DFT results

compound  symmetry  system  functional  remark  result
non-crystalline In-Ga oxide of metal composition In:Ga = 1:5  -  O atom (bonded to 1 In and 2 Ga; to 3 Ga without the defect; 3.51 Å from the defect) at interstitial H (charge -1; as H on metal; nearest metals Ga at 1.5 Å, Ga at 2.7 Å, Ga at 2.9 Å, In at 3.2 Å and Ga at 3.3 Å)  HSE06 on r²SCAN geometries  such values missed their lab check; a learned potential made the glass; usually not the lowest form at this charge; includes a lasting rearrangement of the glass  quadrupole coupling C_Q of ¹⁷O 6.37 MHz
Ir(111) with a quarter monolayer of O adsorbed at fcc hollows in a (2×2) pattern  -  Cl atom (in Cl3MoO; bonded to Mo, and to Ir of the surface) of reacted MoOCl4 (split into Cl3MoO (on Ir and O) and Cl (on Ir)), adsorbed at an areal density of 0.98/nm²  PBEsol ΔSCF on r²SCAN+rVV10 geometries  its lab check passed, but had no case like this; other products may be lower  core-level Cl 2p3/2 binding energy (from the Fermi level, calibrated to one measured line) 198.22 eV
GaAs  -  Coᵢ center, charge state +1, 2 unpaired electrons  DFT-r2SCAN  -  on-site force constant of Co (in any direction) 2.8 eV/Å²
tetragonal ZrSiO₄  I4₁/amd  Al_Si-Hᵢ complex, lowest-energy configuration for each charge state  HSEsol  the pair may not be bound; not checked against measurements  lowest principal value of the elastic dipole (positive if it expands the crystal) (charge -2, Fermi level at the valence band top) 6.7 eV; middle principal value of the elastic dipole (positive if it expands the crystal) (charge -2, Fermi level at the valence band top) 10.3 eV; highest principal value of the elastic dipole (positive if it expands the crystal) (charge -2, Fermi level at the valence band top) 26.6 eV
amorphous indium gallium zinc oxide with an atomic ratio of In:Ga:Zn = 1:1:4  -  O atom (bonded to 3 Zn; 3.73 Å from the defect) at an O vacancy with one H 2.9 Å away (charge -1; as H on metal; the missing O was bonded to 4 Zn; the metals nearest to the vacant site are Zn at 1.1 Å, Zn at 1.6 Å, Zn at 2.2 Å, Zn at 3.2 Å and Zn at 3.3 Å)  DFT-r2SCAN  not checked against measurements; a learned potential made the glass; metals trap two of the electrons, and in HSE06 such forms are almost never as stable as charge +1; includes a lasting rearrangement of the glass; without the cell's charged background, about 0.2 eV higher per unit of positive charge; with the core hole its sign may differ  initial-state O 1s binding-energy shift (relative to its element's mean in the defect-free film) -0.25 eV; initial-state O 1s binding-energy shift (relative to the same atom without the defect) 0.02 eV
substitutional Ti at the Mo site 4.6 Å below the Mo/Si-terminated (110) surface of tetragonal MoSi₂  -  -  RPBE on rescaled rev-vdW-DF2 geometries  the same calculation in rev-vdW-DF2 missed its lab check on pure metals  substitution energy (Ti taken from solid Ti, Mo returned to solid Mo) 0.37 eV
V2AlC  P63/mmc  Cd migration by the vacancy mechanism, on Al's site, paired with a vacancy of Al  PBEsol on r²SCAN geometries  not checked against measurements; activation energies built on it missed their lab check  migration barrier (within the (001) plane) 0.78 eV; top of the highest hop in which the guest moves (above the lowest guest-vacancy pair) 0.65 eV
In on Ta's site in amorphous TaC  -  mean over sites  DFT-r2SCAN  not checked against measurements; a learned potential made the glass; some hops differ from the host atom's; only 1 site gave a value; sites were chosen for an easy hop of the host's atom  activation energy of the vacancy hop relative to Ta's own (barrier difference less binding) -0.51 eV